Formula & Space group & Functional & Calculated band gap [eV] \\
\hline
hexagonal Ga$_2$Pd$_3$Ba & P6/mmm & HSE & 0.00 \\